{"compound": "Bi₃TeSe₆", "space_group": "#11", "method": "r2SCAN+rVV10", "cell volume per atom [Å³/atom]": 30.3}